Calculated properties

With DFT-r2SCAN, we obtain for HfAgScSe4 [Imma] a volume of 25 Å³ per atom. Calculations on HfBe2 [P6/mmm] with MACE-MPA-0 (machine-learned potential) yield a volume of 13 Å³ per atom. Calculations on GaZn4Ti4Zr4Si3 [I222] with DFT-PBEsol yield a volume of 16 Å³ per atom. Calculations on InCdGaZr5 [Ima2] with DFT-PBEsol yield a volume of 21 Å³ per atom. With DFT-r2SCAN, we obtain for Sn6MgBa2 [P-3m1] a volume of 30 Å³ per atom. Calculations on V3Ti [Cmcm] with PET-OMAD-S (machine-learned potential) yield a volume of 14 Å³ per atom. Calculations on AlCuNiIr [F-43m] with PET-OMat-S (machine-learned potential) yield a volume of 13 Å³ per atom. Calculations on PbSn2TeO4Br2 [Amm2] with DFT-HSE06 yield a volume of 20 Å³ per atom. Calculations on AuSrP [Cmc2_1] with DFT-PBEsol yield a volume of 24 Å³ per atom. Calculations on CsKIn2F6 [R3] with vdW-DF yield a volume of 21 Å³ per atom. With DFT-r2SCAN, we obtain for CsRbVF2Br4 [I-4m2] a volume of 32 Å³ per atom. With DFT-r2SCAN, we obtain for TiY5N6 [C2/m] a volume of 14 Å³ per atom. With DFT-PBEsol, we obtain for Mg2GeS2Te [Cm] a volume of 21 Å³ per atom. Calculations on Al4NiCo2 [R3m] with DFT-PBEsol yield a volume of 13 Å³ per atom. Calculations on Ni3CoY2Si4 [P-4m2] with DFT-r2SCAN yield a volume of 15 Å³ per atom. Calculations on Cu3Sr2O5 [Cmmm] with DFT-r2SCAN yield a volume of 13 Å³ per atom.